Task: estimate the r2SCAN meta-GGA result for strontium ruthenium oxide (Sr2Ru3O10) (P-1, #2).
Answer: Ru 4d electron count per atom (filled states) 5.5, occupied Ru 4d band center relative to the valence band maximum -4.52 eV, O 2p electron count per atom (filled states) 4.8 and occupied O 2p band center relative to the valence band maximum -3.35 eV

Q: What does r2SCAN meta-GGA give for Sr2SmSbO6 (P21/c)?
A: The O 2p electron count per atom (filled states) is 5.1 and the occupied O 2p band center relative to the valence band maximum is -1.45 eV.

Q: What does r2SCAN meta-GGA give for indium gallium molybdenum oxide (InGaMoO6) (P4_2nm, #102)?
A: The Ga 4p electron count per atom (filled states) is 0.7, the occupied Ga 4p band center relative to the valence band maximum is -4.21 eV, the Mo 4d electron count per atom (filled states) is 3.3, the occupied Mo 4d band center relative to the valence band maximum is -4.59 eV, the O 2p electron count per atom (filled states) is 4.8 and the occupied O 2p band center relative to the valence band maximum is -2.68 eV.

Task: estimate the r2SCAN+rVV10 result for MgSrBaSbP (Cmc2_1, #36).
Answer: Ba 5p electron count per atom (filled states) 6.0, occupied Ba 5p band center relative to the valence band maximum -13.40 eV, Sb 5s electron count per atom (filled states) 1.8, occupied Sb 5s band center relative to the valence band maximum -8.36 eV, Sb 5p electron count per atom (filled states) 4.9 and occupied Sb 5p band center relative to the valence band maximum -1.42 eV

Q: What does r2SCAN+rVV10 give for Hg2Te2Cl (P-1, #2)?
A: The Cl 3p electron count per atom (filled states) is 5.7 and the occupied Cl 3p band center relative to the valence band maximum is -2.79 eV.

Task: estimate the r2SCAN+rVV10 result for copper selenide (Cu2Se) (C2/m, #12).
Answer: Cu 3d electron count per atom (filled states) 9.8, band center ε_3d − EF of occupied Cu states -2.97 eV, Se 4p electron count per atom (filled states) 4.7 and band center ε_4p − EF of occupied Se states -4.06 eV

Task: estimate the r2SCAN meta-GGA result for BaMnGe2S6 (C2/c).
Answer: Ge 4p electron count per atom (filled states) 2.1, S 3p electron count per atom (filled states) 4.8 and occupied S 3p band center relative to the valence band maximum -2.65 eV

Q: What does r2SCAN meta-GGA give for barium praseodymium niobium oxide (Ba2PrNbO6) (P2_1/c, #14)?
A: The Ba 5p electron count per atom (filled states) is 5.9, the occupied Ba 5p band center relative to the valence band maximum is -10.67 eV, the Pr 5d electron count per atom (filled states) is 1.4, the occupied Pr 5d band center relative to the valence band maximum is -2.15 eV, the Nb 4d electron count per atom (filled states) is 2.5 and the occupied Nb 4d band center relative to the valence band maximum is -2.99 eV.

Q: What does r2SCAN meta-GGA give for BaSr2In2O6 (I4/mmm)?
A: The Ba 5p electron count per atom (filled states) is 5.9, the occupied Ba 5p band center relative to the valence band maximum is -10.65 eV, the In 5s electron count per atom (filled states) is 0.6, the occupied In 5s band center relative to the valence band maximum is -5.04 eV, the In 5p electron count per atom (filled states) is 0.8 and the occupied In 5p band center relative to the valence band maximum is -2.80 eV.

Q: What does r2SCAN meta-GGA give for the Nb-Ru-Sn compound Nb2Ru3Sn (Cmmm, #65)?
A: The Nb 4d electron count per atom (filled states) is 4.0, the band center ε_4d − EF of occupied Nb states is -3.45 eV, the Ru 4d electron count per atom (filled states) is 7.4, the band center ε_4d − EF of occupied Ru states is -3.18 eV, the Sn 5s electron count per atom (filled states) is 1.2 and the band center ε_5s − EF of occupied Sn states is -9.11 eV.

Q: What does r2SCAN+U give for NbMnO3F (P2_1/m, #11)?
A: The Mn 3d electron count per atom (filled states) is 5.1, the occupied Mn 3d band center relative to the valence band maximum is -2.39 eV, the Nb 4d electron count per atom (filled states) is 2.5, the occupied Nb 4d band center relative to the valence band maximum is -4.75 eV, the O 2p electron count per atom (filled states) is 4.9 and the occupied O 2p band center relative to the valence band maximum is -3.51 eV.

Q: What does r2SCAN meta-GGA give for Hg2Li3SbO6 (C2/m, #12)?
A: The Hg 5d electron count per atom (filled states) is 9.9, the occupied Hg 5d band center relative to the valence band maximum is -5.39 eV, the Sb 5s electron count per atom (filled states) is 0.7, the occupied Sb 5s band center relative to the valence band maximum is -7.91 eV, the Sb 5p electron count per atom (filled states) is 1.1 and the occupied Sb 5p band center relative to the valence band maximum is -4.57 eV.

Q: What does r2SCAN+rVV10 give for InHg3AsSCl4 (P6_3mc, #186)?
A: The Hg 5d electron count per atom (filled states) is 9.9, the occupied Hg 5d band center relative to the valence band maximum is -5.85 eV, the In 5s electron count per atom (filled states) is 0.8, the occupied In 5s band center relative to the valence band maximum is -7.52 eV, the In 5p electron count per atom (filled states) is 1.4 and the As 4s electron count per atom (filled states) is 1.9.

Task: estimate the r2SCAN+U result for MnSnTeO6 (P321).
Answer: Te 5s electron count per atom (filled states) 0.7, occupied Te 5s band center relative to the valence band maximum -10.74 eV, Te 5p electron count per atom (filled states) 1.2, occupied Te 5p band center relative to the valence band maximum -6.54 eV, O 2p electron count per atom (filled states) 5.1 and occupied O 2p band center relative to the valence band maximum -3.79 eV

Q: What does r2SCAN+rVV10 give for SbS6IF6 (P2/c, #13)?
A: The Sb 5s electron count per atom (filled states) is 0.6, the occupied Sb 5s band center relative to the valence band maximum is -9.19 eV, the Sb 5p electron count per atom (filled states) is 0.8, the occupied Sb 5p band center relative to the valence band maximum is -6.00 eV, the S 3p electron count per atom (filled states) is 3.7 and the occupied S 3p band center relative to the valence band maximum is -3.40 eV.

Q: What does r2SCAN meta-GGA give for SrCaGaSn (Amm2)?
A: The Sn 5p electron count per atom (filled states) is 3.6 and the band center ε_5p − EF of occupied Sn states is -1.73 eV.

Task: estimate the r2SCAN+rVV10 result for sodium protactinium uranium telluride (Na3PaU2Te6) (C2/m, #12).
Answer: Pa 6d electron count per atom (filled states) 2.5, Pa 5f electron count per atom (filled states) 1.9, band center ε_5f − EF of occupied Pa states -0.90 eV, U 6d electron count per atom (filled states) 2.3, U 5f electron count per atom (filled states) 3.1 and band center ε_5f − EF of occupied U states -0.95 eV

Task: estimate the r2SCAN meta-GGA result for Rb2BiI5O15 (Aem2, #39).
Answer: Rb 4p electron count per atom (filled states) 6.0, occupied Rb 4p band center relative to the valence band maximum -8.43 eV, Bi 6s electron count per atom (filled states) 1.9, occupied Bi 6s band center relative to the valence band maximum -7.75 eV, Bi 6p electron count per atom (filled states) 1.2 and occupied Bi 6p band center relative to the valence band maximum -3.83 eV

Q: What does r2SCAN meta-GGA give for SnSc6Ge2S3 (C2/m, #12)?
A: The Ge 4s electron count per atom (filled states) is 1.4, the band center ε_4s − EF of occupied Ge states is -8.33 eV, the Ge 4p electron count per atom (filled states) is 3.3, the band center ε_4p − EF of occupied Ge states is -1.89 eV, the S 3p electron count per atom (filled states) is 4.8 and the band center ε_3p − EF of occupied S states is -4.88 eV.

Task: estimate the r2SCAN meta-GGA result for the Ca-Rh-Ga compound Ca2RhGa2 (C2/m, #12).
Answer: Rh 4d electron count per atom (filled states) 8.6, band center ε_4d − EF of occupied Rh states -2.34 eV, Ga 4s electron count per atom (filled states) 1.4, band center ε_4s − EF of occupied Ga states -6.28 eV, Ga 4p electron count per atom (filled states) 2.6 and band center ε_4p − EF of occupied Ga states -2.05 eV

Q: What does r2SCAN+rVV10 give for rubidium scandium protactinium sulfide (Rb2Sc2PaS6) (C2/m, #12)?
A: The S 3p electron count per atom (filled states) is 4.8 and the occupied S 3p band center relative to the valence band maximum is -3.71 eV.

Q: What does r2SCAN meta-GGA give for LaRu4P4 (P4/mmm)?
A: The La 5d electron count per atom (filled states) is 2.0, the band center ε_5d − EF of occupied La states is -3.28 eV, the La 4f electron count per atom (filled states) is 0.2, the band center ε_4f − EF of occupied La states is -2.11 eV, the Ru 4d electron count per atom (filled states) is 7.4 and the band center ε_4d − EF of occupied Ru states is -3.06 eV.

Q: What does r2SCAN+U give for Mg2FeTeO6 (P1)?
A: The O 2p electron count per atom (filled states) is 5.2 and the occupied O 2p band center relative to the valence band maximum is -4.07 eV.

Q: What does r2SCAN meta-GGA give for HfNb8 (C2/m)?
A: The Hf 5d electron count per atom (filled states) is 2.9, the band center ε_5d − EF of occupied Hf states is -1.59 eV, the Nb 4d electron count per atom (filled states) is 4.3 and the band center ε_4d − EF of occupied Nb states is -1.64 eV.

Task: estimate the r2SCAN meta-GGA result for HfZrNbAu (P4mm).
Answer: Au 5d electron count per atom (filled states) 9.5 and band center ε_5d − EF of occupied Au states -5.41 eV

Q: What does r2SCAN meta-GGA give for the Mn-Pd-Pt compound Mn4Pd5Pt (C2/m, #12)?
A: The Mn 3d electron count per atom (filled states) is 5.4, the band center ε_3d − EF of occupied Mn states is -3.19 eV, the Pd 4d electron count per atom (filled states) is 9.4, the band center ε_4d − EF of occupied Pd states is -2.92 eV, the Pt 5d electron count per atom (filled states) is 9.2 and the band center ε_5d − EF of occupied Pt states is -3.15 eV.

Q: What does r2SCAN meta-GGA give for uranium chromium silicide (UCr2Si2) (I4/mmm, #139)?
A: The U 6d electron count per atom (filled states) is 2.9, the band center ε_6d − EF of occupied U states is -2.87 eV, the U 5f electron count per atom (filled states) is 2.9, the band center ε_5f − EF of occupied U states is -0.54 eV, the Cr 3d electron count per atom (filled states) is 5.0 and the band center ε_3d − EF of occupied Cr states is -2.07 eV.

Q: What does r2SCAN meta-GGA give for the Nb-Mo-Pd compound Nb14MoPd (P4/mmm, #123)?
A: The Nb 4d electron count per atom (filled states) is 4.2, the band center ε_4d − EF of occupied Nb states is -1.75 eV, the Mo 4d electron count per atom (filled states) is 5.2, the band center ε_4d − EF of occupied Mo states is -1.99 eV, the Pd 4d electron count per atom (filled states) is 9.1 and the band center ε_4d − EF of occupied Pd states is -3.88 eV.

Task: estimate the r2SCAN meta-GGA result for Pd4TiZrHfAs4 (Pm, #6).
Answer: Hf 5d electron count per atom (filled states) 3.0, band center ε_5d − EF of occupied Hf states -3.25 eV, Zr 4d electron count per atom (filled states) 3.1, band center ε_4d − EF of occupied Zr states -2.93 eV, Ti 3d electron count per atom (filled states) 2.9 and band center ε_3d − EF of occupied Ti states -2.20 eV

Task: estimate the r2SCAN meta-GGA result for K5(AsO4)F2 (Amm2).
Answer: O 2p electron count per atom (filled states) 5.1, occupied O 2p band center relative to the valence band maximum -1.35 eV, F 2p electron count per atom (filled states) 5.8 and occupied F 2p band center relative to the valence band maximum -1.96 eV

Task: estimate the r2SCAN+rVV10 result for C32H16I2N8Sn (P-1, #2).
Answer: N 2p electron count per atom (filled states) 3.5, occupied N 2p band center relative to the valence band maximum -4.91 eV, H 1s electron count per atom (filled states) 0.7, occupied H 1s band center relative to the valence band maximum -6.16 eV, I 5p electron count per atom (filled states) 5.4 and occupied I 5p band center relative to the valence band maximum -1.04 eV

Task: estimate the r2SCAN meta-GGA result for Sr2CuAu3Zn4 (P-4m2).
Answer: Cu 3d electron count per atom (filled states) 9.9, band center ε_3d − EF of occupied Cu states -2.87 eV, Au 5d electron count per atom (filled states) 9.8, band center ε_5d − EF of occupied Au states -4.92 eV, Zn 3d electron count per atom (filled states) 10 and band center ε_3d − EF of occupied Zn states -7.49 eV